Calculations on the aqueous SiF3-GeH3 + HF2⁻ reaction (Si–Ge cleavage, SiGe cluster model) (associative attack at 1 molar etchant, with 3 more water molecules included explicitly) with PBE0-D3(BJ)/SMD//B3LYP-D4 (remark: this method missed its lab check) yield a Gibbs free energy of the reactant complex relative to the separated reactants at 25 °C of 29.0 kJ mol⁻¹, a ΔG of TS1 for Si-F bond formation at 25 °C with respect to the separate reactants of 31.0 kJ mol⁻¹, a free energy of intermediate 1 (adduct) at 25 °C with respect to the separated reactants of -8.7 kJ mol⁻¹, a free energy of the second transition state (Si–F bond formation and hydrogen transfer) with respect to the isolated reactants at 25 °C of 14.0 kJ mol⁻¹, a relative Gibbs energy of the adduct INT2 (25 °C, separated reactants as zero) of -1.7 kJ mol⁻¹ and a free energy of the third transition state (Si-Ge bond breaking) with respect to the isolated reactants at 25 °C of 35.9 kJ mol⁻¹.
Calculations on the Zr-O bond-breaking step in the wet etch of Zr(OH)3-OSi(OH)3 (cluster model of Zr silicate) by aqueous H2O2 (O-O bond retained) (3 extra explicit H2O, [etchant] = 1 M, incoming ligand coordinates to the metal first) with ωB97M-V/SMD//B3LYP-D4 (remark: this method missed its lab check; includes the metal's uptake of water; the metal may hold too few waters; forms with a further bridge, which can be much lower, were left out) yield a Gibbs free energy of the reactant complex relative to the separated reactants at 25 °C of -13.2 kJ mol⁻¹, a ΔG of TS1 for Zr-O bond formation at 25 °C with respect to the separate reactants of -6.3 kJ mol⁻¹, a Gibbs free energy of the first intermediate (bond intact, new non-water ligand on the metal) relative to the separated reactants at 25 °C of -29.2 kJ mol⁻¹, a Gibbs free energy of TS2 (3 H transfers) relative to the separated reactants at 25 °C of -2.1 kJ mol⁻¹, a Gibbs energy of the 2nd intermediate with respect to the infinitely separated reactants at 25 °C (bond retained, new group other than water coordinated to the metal) of -45.6 kJ mol⁻¹ and a G_rel of TS3 (forming Zr···O bond, 2 H transfers, zero at separated reactants, 25 °C) of -14.6 kJ mol⁻¹.
Calculations on the aqueous cleavage of the Ge-S bond of GeH2(OH)-SGeH3 (a cluster model of GeS2) by water (3 further explicit waters, in pure water, associative path) with LC-ωPBE-D3(BJ)/SMD//B3LYP-D4 (remark: this method missed its lab check) yield a Gibbs free energy of the reactant complex relative to the separated reactants at 25 °C of 16.5 kJ mol⁻¹, a Gibbs free energy of the first transition state (Ge-O bond formation and 3 H transfers) relative to the separated reactants at 25 °C of 92.7 kJ mol⁻¹, a Gibbs free energy of the intermediate (adduct) relative to the separated reactants at 25 °C of 93.5 kJ mol⁻¹ and a product-complex free energy at 25 °C, referenced to the free reactants of 37.3 kJ mol⁻¹.
With ωB97M-V/SMD//B3LYP-D4, we obtain for the aqueous cleavage of the Si-O bond of Si(CH3)(OH)2-OSiH3 (a cluster model of a low-k organosilicate) by water (helped by F⁻) (associative attack at 1 molar etchant, with 3 more water molecules included explicitly) (remark: this method missed its lab check) a Gibbs free energy of the reactant complex relative to the separated reactants at 25 °C of 12.8 kJ mol⁻¹, a ΔG of TS1 for Si-O bond formation at 25 °C with respect to the separate reactants of 72.4 kJ mol⁻¹, a Gibbs free energy of the intermediate (adduct) relative to the separated reactants at 25 °C of 71.2 kJ mol⁻¹, a ΔG(separated reactants → TS2) for Si–O bond cleavage with transfer of hydrogen at 25 °C of 101.7 kJ mol⁻¹ and a product-complex free energy at 25 °C, referenced to the free reactants of 21.2 kJ mol⁻¹.
Calculations on the aqueous cleavage of the Si-O bond of SiF3-OB(OH)3⁻ (a cluster model of borosilicate glass) by water (associative route in pure H₂O, 3 explicit waters in addition to the reactants) with ωB97M-V/SMD//B3LYP-D4 (remark: this method missed its lab check) yield a Gibbs free energy of the reactant complex relative to the separated reactants at 25 °C of 10.7 kJ mol⁻¹, a ΔG of TS1 for Si-O bond formation at 25 °C with respect to the separate reactants of 26.4 kJ mol⁻¹, a free energy of intermediate 1 (adduct) at 25 °C with respect to the separated reactants of 20.7 kJ mol⁻¹, a relative Gibbs energy of the adduct INT2 (25 °C, separated reactants as zero) of -3.0 kJ mol⁻¹, a ΔG(separated reactants → H-transfer TS3) at 25 °C of 20.4 kJ mol⁻¹ and a relative free energy ΔG of the adduct INT3 at 25 °C with the separated reactants as reference of 6.5 kJ mol⁻¹.
Calculations on Si nitride Si-N scission by H2SO4 (Si(OH)3-N(SiH3)2 cluster, aqueous phase) (1 M pre-complexed etchant, +3 explicit H2O, associative route) with ωB97M-V/C-PCM//B3LYP-D4 (remark: this method missed its lab check) yield a Gibbs free energy of the reactant complex relative to the separated reactants at 25 °C of 6.3 kJ mol⁻¹, a Gibbs free energy difference ΔG at 25 °C of transition state 1 (Si-O formation accompanied by H transfer) with respect to the sum of the isolated reactants of 28.2 kJ mol⁻¹, a Gibbs free energy of the intermediate (adduct) relative to the separated reactants at 25 °C of 24.4 kJ mol⁻¹, a Gibbs energy at 25 °C of the second transition state, where the silicon–nitrogen bond breaks, referenced to infinitely separated reactants of 28.4 kJ mol⁻¹ and a product-complex free energy at 25 °C, referenced to the free reactants of -0.8 kJ mol⁻¹.
With PBE0-D3(BJ)/SMD//B3LYP-D4, we obtain for the reaction of HF2⁻(aq) with the low-k SiOCH model cluster Si(OSiH3)3-CH3 that cleaves the Si–C bond (associative attack at 1 molar etchant, with 3 more water molecules included explicitly) (remark: this method missed its lab check) a Gibbs free energy of the reactant complex relative to the separated reactants at 25 °C of 33.1 kJ mol⁻¹, a ΔG of TS1 for Si-F bond formation at 25 °C with respect to the separate reactants of 70.9 kJ mol⁻¹, a Gibbs free energy of the intermediate (adduct) relative to the separated reactants at 25 °C of 60.7 kJ mol⁻¹, a Gibbs energy of the Si–C cleavage/H-transfer transition state (TS2) at 25 °C measured from the reactants at infinite separation of 167.3 kJ mol⁻¹ and a product-complex free energy at 25 °C, referenced to the free reactants of -66.2 kJ mol⁻¹.
With ωB97M-V/SMD//B3LYP-D4, we obtain for acid hydrolysis of the Si–N bond in the SiCN cluster model Si(CH3)(OH)2-NHSiH3 by aqueous H3O⁺ (associative attack at 1 molar etchant, with 3 more water molecules included explicitly) (remark: this method missed its lab check) a Gibbs free energy of the reactant complex relative to the separated reactants at 25 °C of 21.0 kJ mol⁻¹, a ΔG of TS1 for Si-O bond formation at 25 °C with respect to the separate reactants of 39.7 kJ mol⁻¹, a Gibbs free energy of the intermediate (adduct) relative to the separated reactants at 25 °C of 24.5 kJ mol⁻¹, a ΔG(separated reactants → TS2) for Si–N bond cleavage with transfer of hydrogen at 25 °C of 40.7 kJ mol⁻¹ and a product-complex free energy at 25 °C, referenced to the free reactants of -31.3 kJ mol⁻¹.
Calculations on peracetic acid-mediated oxidation of the Ge–H bond of GeH2(SiH3)-H (a molecular model of SiGe) in water (3 additional explicit water molecules, 1 M etchant, single-step oxidation) with ωB97M-V/C-PCM//B3LYP-D4 (remark: this method missed its lab check) yield a Gibbs free energy of the reactant complex relative to the separated reactants at 25 °C of 36.9 kJ mol⁻¹ and a product-complex free energy at 25 °C, referenced to the free reactants of -327.5 kJ mol⁻¹.
Calculations on H3PO4-mediated Si–O cleavage of Si(OH)3-OGe(OH)3 in water (cluster model for the oxide of SiGe) (associative attack at 1 molar etchant, with 3 more water molecules included explicitly) with ωB97M-V/SMD//B3LYP-D4 (remark: this method missed its lab check) yield a Gibbs free energy of the reactant complex relative to the separated reactants at 25 °C of 16.5 kJ mol⁻¹, a ΔG of TS1 for Si-O bond formation at 25 °C with respect to the separate reactants of 61.6 kJ mol⁻¹, a Gibbs free energy of the intermediate (adduct) relative to the separated reactants at 25 °C of 46.5 kJ mol⁻¹, a ΔG(separated reactants → TS2) for Si–O bond cleavage with transfer of hydrogen at 25 °C of 59.0 kJ mol⁻¹ and a product-complex free energy at 25 °C, referenced to the free reactants of 18.8 kJ mol⁻¹.
Calculations on H3PO4 attack on a Si(NH2)3-N(CH3)SiH3 cluster representing SiCN with Si–N bond rupture in aqueous medium (associative attack at 1 molar etchant, with 3 more water molecules included explicitly) with ωB97M-V/SMD//B3LYP-D4 (remark: this method missed its lab check) yield a Gibbs free energy of the reactant complex relative to the separated reactants at 25 °C of -13.4 kJ mol⁻¹, a Gibbs free energy difference ΔG at 25 °C of transition state 1 (Si-O formation accompanied by H transfer) with respect to the sum of the isolated reactants of 8.4 kJ mol⁻¹, a free energy of intermediate 1 (adduct) at 25 °C with respect to the separated reactants of -66.7 kJ mol⁻¹, a Gibbs free energy of TS2 (2 H transfers) relative to the separated reactants at 25 °C of -16.4 kJ mol⁻¹, a relative Gibbs energy of the adduct INT2 (25 °C, separated reactants as zero) of -34.6 kJ mol⁻¹ and a free energy at 25 °C of the third activated complex (2 hydrogen transfers) with the separated reactants taken as zero of -24.4 kJ mol⁻¹.
Calculations on the aqueous cleavage of the Si-H bond of Si(OSiH3)3-H (a cluster model of silicon's native oxide) by HF with H3O⁺ (1 M pre-complexed etchant, +3 explicit H2O, associative route) with r2SCAN-D4/SMD//B3LYP-D4 (remark: this method missed its lab check) yield a Gibbs free energy of the reactant complex relative to the separated reactants at 25 °C of 41.9 kJ mol⁻¹, a Gibbs free energy of the first transition state (Si-F bond formation and 2 H transfers) relative to the separated reactants at 25 °C of 70.9 kJ mol⁻¹, a Gibbs free energy of the intermediate (adduct) relative to the separated reactants at 25 °C of 66.0 kJ mol⁻¹, a ΔG(TS2, Si–H cleavage + H transfer) vs. separated reactants at 25 °C of 83.5 kJ mol⁻¹ and a product-complex free energy at 25 °C, referenced to the free reactants of -70.8 kJ mol⁻¹.
With LC-ωPBE-D3(BJ)/SMD//B3LYP-D4, we obtain for the reaction of Si(NHSiH3)3-NH2 (SiN cluster model) with liquid water to break the Si-N bond (associative route in pure H₂O, 3 explicit waters in addition to the reactants) (remark: this method missed its lab check) a Gibbs free energy of the reactant complex relative to the separated reactants at 25 °C of 19.1 kJ mol⁻¹, a ΔG of TS1 for Si-O bond formation at 25 °C with respect to the separate reactants of 85.3 kJ mol⁻¹, a Gibbs free energy of the intermediate (adduct) relative to the separated reactants at 25 °C of 5.1 kJ mol⁻¹ and a product-complex free energy at 25 °C, referenced to the free reactants of -35.0 kJ mol⁻¹.
With ωB97M-V/SMD//B3LYP-D4, we obtain for the SiH(SiH3)2-H + H2O2 reaction (aqueous Si-H oxidation, cluster model of Si) (explicit solvation by 3 extra waters, 1 molar etchant, oxidation in more than one elementary step) (remark: this method missed its lab check) a Gibbs free energy of the reactant complex relative to the separated reactants at 25 °C of 30.3 kJ mol⁻¹, a Gibbs free energy of the intermediate (adduct) relative to the separated reactants at 25 °C of 111.5 kJ mol⁻¹, a ΔG(TS2) vs. separated reactants (H–O forming, Si–H and O–O breaking, 25 °C) of 145.8 kJ mol⁻¹ and a product-complex free energy at 25 °C, referenced to the free reactants of -383.7 kJ mol⁻¹.
With PBE0-D3(BJ)/SMD//B3LYP-D4, we obtain for the aqueous cleavage of the B-O bond of [B(OH)2F-OSiH3]⁻ (a cluster model of borosilicate glass) by H3PO4 (dissociative route in 1 M etchant with 3 extra explicit solvent waters) (remark: this method missed its lab check) a Gibbs free energy of the reactant complex relative to the separated reactants at 25 °C of -9.6 kJ mol⁻¹, a Gibbs energy of the first transition state relative to the separated reactants (B-O breaks and H transfer, 25 °C) of 26.9 kJ/mol, a Gibbs free energy of the intermediate (bond cleaved, nothing in its place) relative to the separated reactants at 25 °C of -10.0 kJ mol⁻¹, a ΔG of TS2 vs. separated reactants (B–O formation, 25 °C) of 20.6 kJ mol⁻¹ and a product-complex free energy at 25 °C, referenced to the free reactants of -7.0 kJ mol⁻¹.
Calculations on Si–C bond scission in Si(CH3)2(OH)-CH3, a molecular model of low-k organosilicate glass, via acidic hydrolysis with H3O⁺ in water (dissociative route in 1 M etchant with 3 extra explicit solvent waters) with DLPNO-CCSD(T)/CBS//B3LYP-D4 plus ωB97M-V/SMD solvation (remark: this method missed its lab check; probably too high, as the hydronium must stay beside the bond) yield a Gibbs free energy of the reactant complex relative to the separated reactants at 25 °C of 32.3 kJ mol⁻¹, a Gibbs energy of the first transition state relative to the separated reactants (Si-C breaks and 2 H transfers, 25 °C) of 169.7 kJ/mol, a Gibbs energy of the first intermediate relative to the separated reactants (with the bond broken and nothing in its place, 25 °C) of 121.6 kJ/mol, a free-energy change at 25 °C from the separated reactants to the second intermediate (in which the bond is broken and the site left vacant) of 122.2 kJ mol⁻¹ and a product-complex free energy at 25 °C, referenced to the free reactants of -60.4 kJ mol⁻¹.
Calculations on the aqueous oxidation of the Si-Si bond of Si(BH3⁻)(SiH3)(OH)-SiH3 (a cluster model of silicon with boron) by peracetic acid (3 additional explicit water molecules, 1 M etchant, single-step oxidation) with ωB97M-V/C-PCM//B3LYP-D4 (remark: this method missed its lab check) yield a Gibbs free energy of the reactant complex relative to the separated reactants at 25 °C of 17.2 kJ mol⁻¹, a Gibbs energy of the transition state relative to the separated reactants (2 Si-O bonds form, Si-Si breaks, O-O breaks and 5 H transfers, 25 °C) of 108.3 kJ/mol and a product-complex free energy at 25 °C, referenced to the free reactants of -508.7 kJ mol⁻¹.
With r2SCAN-D4/SMD//B3LYP-D4, we obtain for the aqueous cleavage of the Si-O bond of Si(OSi(OH)3)2(OH)-OSi(OH)3 (a cluster model of SiO2) by OH⁻ (associative attack at 1 molar etchant, with 3 more water molecules included explicitly) (remark: this method missed its lab check) a Gibbs free energy of the reactant complex relative to the separated reactants at 25 °C of -56.9 kJ mol⁻¹, a free energy of intermediate 1 (adduct) at 25 °C with respect to the separated reactants of 12.1 kJ mol⁻¹, a relative Gibbs energy of the adduct INT2 (25 °C, separated reactants as zero) of -3.6 kJ mol⁻¹, a free energy of the third transition state (Si-O bond breaking) with respect to the isolated reactants at 25 °C of 13.7 kJ mol⁻¹ and a product-complex free energy at 25 °C, referenced to the free reactants of -36.4 kJ mol⁻¹.
With LC-ωPBE-D3(BJ)/SMD//B3LYP-D4, we obtain for the aqueous cleavage of the Al-O bond of Al(OH)2(H2O)-OSi(OH)3 (a cluster model of a silicate of Al) by acetic acid (3 extra explicit H2O, [etchant] = 1 M, incoming ligand coordinates to the metal first) (remark: this method missed its lab check; includes the metal's uptake of water; the metal may hold too few waters; forms with a further bridge, which can be much lower, were left out) a Gibbs free energy of the reactant complex relative to the separated reactants at 25 °C of -15.5 kJ mol⁻¹, a ΔG of TS1 for Al-O bond formation at 25 °C with respect to the separate reactants of -5.0 kJ mol⁻¹, a Gibbs free energy of the first intermediate (bond intact, new non-water ligand on the metal) relative to the separated reactants at 25 °C of -17.4 kJ mol⁻¹, a free energy of the hydrogen-transfer transition state TS2 with respect to the isolated reactants at 25 °C of -2.2 kJ mol⁻¹, a Gibbs energy of the 2nd intermediate with respect to the infinitely separated reactants at 25 °C (bond retained, new group other than water coordinated to the metal) of -1.5 kJ mol⁻¹ and a free energy of the third transition state (Al-O bond breaking) with respect to the isolated reactants at 25 °C of 19.2 kJ mol⁻¹.
Calculations on the aqueous oxidation of the Si-H bond of Si(OH)-H on an edge of a ten-atom cage cut from silicon and capped with H, as on a (100) face (a cluster model of silicon) by HO2⁻ (explicit solvation by 3 extra waters, 1 molar etchant, oxidation in more than one elementary step) with r2SCAN-D4/SMD//B3LYP-D4 (remark: this method missed its lab check) yield a Gibbs free energy of the reactant complex relative to the separated reactants at 25 °C of -19.6 kJ mol⁻¹, a ΔG of TS1 for Si-O bond formation at 25 °C with respect to the separate reactants of 19.7 kJ mol⁻¹, a Gibbs free energy of the intermediate (adduct) relative to the separated reactants at 25 °C of -4.4 kJ mol⁻¹, a Gibbs free energy of TS2 (H–O formation, Si–H and O–O cleavage, H transfer) relative to the separated reactants at 25 °C of 2.0 kJ mol⁻¹ and a product-complex free energy at 25 °C, referenced to the free reactants of -451.3 kJ mol⁻¹.
Calculations on F⁻-mediated splitting of SiHF2-GeH3 (SiGe model cluster) at its Si–Ge bond under aqueous conditions (associative attack at 1 molar etchant, with 3 more water molecules included explicitly) with ωB97M-V/SMD//B3LYP-D4 (remark: this method missed its lab check) yield a Gibbs free energy of the reactant complex relative to the separated reactants at 25 °C of 40.2 kJ mol⁻¹, a free energy of intermediate 1 (adduct) at 25 °C with respect to the separated reactants of -14.3 kJ mol⁻¹, a relative Gibbs energy of the adduct INT2 (25 °C, separated reactants as zero) of 17.4 kJ mol⁻¹, a free energy of the third transition state (Si-Ge bond breaking) with respect to the isolated reactants at 25 °C of 29.0 kJ mol⁻¹, a Gibbs free energy of intermediate 3 (bond cleaved, new group on the central atom) relative to the separated reactants at 25 °C of 10.0 kJ mol⁻¹ and a product-complex free energy at 25 °C, referenced to the free reactants of -117.5 kJ mol⁻¹.
With PBE0-D3(BJ)/SMD//B3LYP-D4, we obtain for Si-Cl scission by OH⁻ (aq., SiH2(SiH3)-Cl cluster for post-halogen-etch Si) (with 3 extra water molecules treated explicitly, 1 mol L⁻¹ etchant, direct pathway involving no adduct) (remark: this method missed its lab check) a Gibbs free energy of the reactant complex relative to the separated reactants at 25 °C of 31.3 kJ mol⁻¹ and a product-complex free energy at 25 °C, referenced to the free reactants of -81.1 kJ mol⁻¹.
Calculations on aqueous-phase Si-C bond scission by acidic hydrolysis (H3O⁺) in the Si(OH)3-CH2SiH3 cluster model of SiC or SiCO (with 6 extra water molecules treated explicitly, 1 mol L⁻¹ etchant, direct pathway involving no adduct) with ωB97M-V/SMD//B3LYP-D4 (remark: this method missed its lab check; probably too high, as the hydronium must stay beside the bond) yield a Gibbs free energy of the reactant complex relative to the separated reactants at 25 °C of 18.9 kJ mol⁻¹, a G(TS1) − G(separated reactants) for H transfer at 25 °C of 157.3 kJ mol⁻¹, a G(intermediate) − G(separated reactants) with the bond still intact at 25 °C of 142.8 kJ mol⁻¹, a Gibbs energy of the second transition state relative to the separated reactants (Si-O forms and Si-C breaks, 25 °C) of 144.4 kJ/mol and a product-complex free energy at 25 °C, referenced to the free reactants of -49.1 kJ mol⁻¹.
Calculations on the aqueous cleavage of the Si-O bond of Si-OH at a corner of the cage Si4O6, whose other corners bear H (a cluster model of SiO2) by H3PO4 (associative attack at 1 molar etchant, with 3 more water molecules included explicitly) with ωB97M-V/C-PCM//B3LYP-D4 (remark: this method missed its lab check) yield a Gibbs free energy of the reactant complex relative to the separated reactants at 25 °C of 15.0 kJ mol⁻¹, a free energy of intermediate 1 (adduct) at 25 °C with respect to the separated reactants of 39.1 kJ mol⁻¹, a free energy of the hydrogen-transfer transition state TS2 with respect to the isolated reactants at 25 °C of 41.3 kJ mol⁻¹, a relative Gibbs energy of the adduct INT2 (25 °C, separated reactants as zero) of 39.1 kJ mol⁻¹, a free energy of the third transition state (Si-O bond breaking) with respect to the isolated reactants at 25 °C of 48.9 kJ mol⁻¹ and a product-complex free energy at 25 °C, referenced to the free reactants of 45.1 kJ mol⁻¹.
Calculations on the wet-etch reaction in which HF in water breaks the Si-Si bond of silicon modeled as a Si(SiH3)F2-SiH3 cluster (no further explicit waters, etchant at 1 mol/L, direct path with no adduct) with r2SCAN-D4/SMD//B3LYP-D4 (remark: this method missed its lab check) yield a Gibbs free energy of the reactant complex relative to the separated reactants at 25 °C of 20.0 kJ mol⁻¹, a Gibbs energy of the transition state relative to the separated reactants (Si-F forms, Si-Si breaks and H transfer, 25 °C) of 144.2 kJ/mol and a product-complex free energy at 25 °C, referenced to the free reactants of -127.9 kJ mol⁻¹.
Calculations on Si nitride Si-N scission by HF (Si(OH)3-NHSi(OH)3 cluster, aqueous phase) (associative attack at 1 molar etchant, with 3 more water molecules included explicitly) with ωB97M-V/SMD//B3LYP-D4 (remark: this method missed its lab check) yield a Gibbs free energy of the reactant complex relative to the separated reactants at 25 °C of 21.3 kJ mol⁻¹, a ΔG of TS1 for Si-F bond formation at 25 °C with respect to the separate reactants of 42.0 kJ mol⁻¹, a Gibbs free energy of the intermediate (adduct) relative to the separated reactants at 25 °C of -16.5 kJ mol⁻¹, a Gibbs energy at 25 °C of the second transition state, where the silicon–nitrogen bond breaks, referenced to infinitely separated reactants of -9.6 kJ mol⁻¹ and a product-complex free energy at 25 °C, referenced to the free reactants of -41.6 kJ mol⁻¹.
Calculations on the aqueous cleavage of the Si-O bond of Si(OCH3)2(CH2OC(O)(CH2CH2CH3))-OCH3 by acid hydrolysis with H3O⁺ (associative attack at 1 molar etchant, with 3 more water molecules included explicitly) with ωB97M-V/C-PCM//B3LYP-D4 (remark: this method missed its lab check; probably too high, as the hydronium must stay beside the bond) yield a Gibbs free energy of the reactant complex relative to the separated reactants at 25 °C of 21.6 kJ mol⁻¹, a Gibbs free energy difference ΔG at 25 °C of transition state 1 (Si-O formation accompanied by H transfer) with respect to the sum of the isolated reactants of 59.7 kJ mol⁻¹, a free energy of intermediate 1 (adduct) at 25 °C with respect to the separated reactants of 57.5 kJ mol⁻¹, a relative Gibbs energy of the adduct INT2 (25 °C, separated reactants as zero) of 56.7 kJ mol⁻¹, a ΔG(separated reactants → TS2) for Si–O bond cleavage with transfer of hydrogen at 25 °C of 68.3 kJ mol⁻¹ and a product-complex free energy at 25 °C, referenced to the free reactants of 36.5 kJ mol⁻¹.
Calculations on the aqueous cleavage of the Si-Cl bond of Si(SiH3)3-Cl (a cluster model of silicon after a halogen's etch) by HF2⁻ (3 further explicit waters, etchant at 1 mol/L, direct path with no adduct) with ωB97M-V/SMD//B3LYP-D4 (remark: this method missed its lab check) yield a Gibbs free energy of the reactant complex relative to the separated reactants at 25 °C of 17.6 kJ mol⁻¹ and a product-complex free energy at 25 °C, referenced to the free reactants of -27.4 kJ mol⁻¹.
With LC-ωPBE-D3(BJ)/SMD//B3LYP-D4, we obtain for the aqueous cleavage of the Si-Si bond of Si(OH)3-SiH3 (a cluster model of silicon) by water (helped by ethylenediamine) (3 further explicit waters, etchant at 1 mol/L, associative path) (remark: this method missed its lab check) a Gibbs free energy of the reactant complex relative to the separated reactants at 25 °C of -5.5 kJ mol⁻¹, a Gibbs free energy of the first transition state (Si-O bond formation and 2 H transfers) relative to the separated reactants at 25 °C of 49.5 kJ mol⁻¹, a free energy of intermediate 1 (adduct) at 25 °C with respect to the separated reactants of 37.1 kJ mol⁻¹, a Gibbs free energy ΔG at 25 °C of the second transition state, in which the Si–Si bond breaks, referenced to infinitely separated reactants of 51.8 kJ mol⁻¹, a second-intermediate free energy referenced to the free reactants (bond broken, entering group bonded to the centre, 25 °C) of 12.1 kJ mol⁻¹ and a Gibbs free energy of intermediate 3 (bond cleaved, new group on the central atom) relative to the separated reactants at 25 °C of 12.1 kJ mol⁻¹.
With DLPNO-CCSD(T)/CBS//B3LYP-D4 plus ωB97M-V/SMD solvation, we obtain for silicon–bromine bond scission in SiH3-Br on reaction with HF2⁻ under aqueous conditions (associative attack at 1 molar etchant, with 3 more water molecules included explicitly) (remark: this method missed its lab check) a Gibbs free energy of the reactant complex relative to the separated reactants at 25 °C of 30.5 kJ mol⁻¹, a Gibbs free energy of the intermediate (adduct) relative to the separated reactants at 25 °C of -22.9 kJ mol⁻¹ and a product-complex free energy at 25 °C, referenced to the free reactants of -47.5 kJ mol⁻¹.
With LC-ωPBE-D3(BJ)/SMD//B3LYP-D4, we obtain for the wet chemical oxidation of the Ge-Si bond in SiGe (cluster model GeH3-SiH3) by aqueous H2O2 (explicit solvation by 3 extra waters, 1 molar etchant, oxidation in more than one elementary step) (remark: this method missed its lab check) a Gibbs free energy of the reactant complex relative to the separated reactants at 25 °C of 25.0 kJ mol⁻¹, a G(intermediate) − G(separated reactants) with the bond still intact at 25 °C of 106.3 kJ mol⁻¹, a Gibbs energy of the second transition state relative to the separated reactants (Ge-O forms, Ge-Si breaks, O-O breaks and H transfer, 25 °C) of 157.1 kJ/mol and a product-complex free energy at 25 °C, referenced to the free reactants of -397.9 kJ mol⁻¹.
Calculations on the aqueous cleavage of the Si-Si bond of Si(SiH3)(NH2)(OH)-SiH3 (a cluster model of silicon with nitrogen) by OH⁻ (associative attack at 1 molar etchant, with 3 more water molecules included explicitly) with ωB97M-V/SMD//B3LYP-D4 (remark: this method missed its lab check) yield a Gibbs free energy of the reactant complex relative to the separated reactants at 25 °C of -7.4 kJ mol⁻¹, a ΔG of TS1 for Si-O bond formation at 25 °C with respect to the separate reactants of 40.0 kJ mol⁻¹, a free energy of intermediate 1 (adduct) at 25 °C with respect to the separated reactants of 10.5 kJ mol⁻¹, a Gibbs free energy ΔG at 25 °C of the second transition state, in which the Si–Si bond breaks, referenced to infinitely separated reactants of 12.6 kJ mol⁻¹, a second-intermediate free energy referenced to the free reactants (bond broken, entering group bonded to the centre, 25 °C) of -16.4 kJ mol⁻¹ and a ΔG(separated reactants → H-transfer TS3) at 25 °C of -7.8 kJ mol⁻¹.